First-principles data

According to r2SCAN+SOC, Ca2HfZrSb4 (P2/m) has a density of states within about 0.4 eV of the Fermi level of 0.214 states/eV per atom.
According to GGA-PBEsol, a neutral Bi vacancy in Ti4CuBi2 (C2/c) (28-atom cell) has a density of states within about 0.4 eV of the Fermi level of 1.353 states/eV per atom.
At the r2SCAN+rVV10 level, NiAs-type SnCu shows a density of states within about 0.4 eV of the Fermi level of 0.283 states/eV per atom.
At the HSEsol level, neutral B_i in V5B2C (No. 140) (simulation box of 32 atoms) shows a density of states within about 0.4 eV of the Fermi level of 0.243 states/eV per atom.
At the HISS level, a neutral B interstitial in Ta4Co3 (P6/mmm) (28-atom cell) shows a density of states within about 0.4 eV of the Fermi level of 0.456 states/eV per atom.
At the AM05 level, neutral V_Ga in RuGa2Al6 (No. 157) (simulation box of 27 atoms) shows a density of states within about 0.4 eV of the Fermi level of 0.361 states/eV per atom.
At the r²SCAN level, Sc2PdPt8Bi (Cm) (close pair) shows a density of states within about 0.4 eV of the Fermi level of 0.489 states/eV per atom and an interaction energy of the pair (negative for attraction) of -0.284 eV.
At the r2SCAN+SOC level, Si_P in Ga2AlN2P (No. 186) (site fraction 1/6) shows a density of states within about 0.4 eV of the Fermi level of 0.063 states/eV per atom.
At the optB88-vdW level, Te_S in NbMoSSe3 (No. 25) (site fraction 1/4) shows a density of states within about 0.4 eV of the Fermi level of 0.549 states/eV per atom.
According to HSE, P_Bi in BaZn2Bi2 (No. 139) (with 10% phosphorus) has a density of states within about 0.4 eV of the Fermi level of 0.217 states/eV per atom.
At the r²SCAN level, Mn_Cr (site 2 of 2) in LaCr4Se8 (No. 166) (site fraction 1/8) shows a density of states within about 0.4 eV of the Fermi level of 0.255 states/eV per atom, a spin polarisation near the Fermi level of 77.94 %, a net spin moment of the cell of 23.05 μB and a largest spin moment on one atom of 3.414 μB.
According to r²SCAN, Fe substituting for Pd (next to 8 Pd, 2 W and 2 Zn) in WPd6Zn (P4/mmm) (1 in 24) has a density of states within about 0.4 eV of the Fermi level of 0.435 states/eV per atom, a spin polarisation near the Fermi level of -26.05 %, a net spin moment of the cell of 0.795 μB and a largest spin moment on one atom of 2.932 μB.
According to HSE12, N_C (next to 1 C) in YC2 (No. 12) (site fraction 1/16) has a density of states within about 0.4 eV of the Fermi level of 0.102 states/eV per atom.
At the DFT-LDA level, neutral N_i in Ta3Ni (No. 223) (simulation box of 32 atoms) shows a density of states within about 0.4 eV of the Fermi level of 0.906 states/eV per atom.
According to HSE06+D3(BJ), a neutral Ti vacancy (next to 6 Se) in Hf3Ti2Se9Te (P3m1) (45-atom cell) has a density of states within about 0.4 eV of the Fermi level of 0.150 states/eV per atom.
According to GGA-PBEsol, U2Ni12P7 (No. 174) (remark: doubtful) has a density of states within about 0.4 eV of the Fermi level of 1.022 states/eV per atom.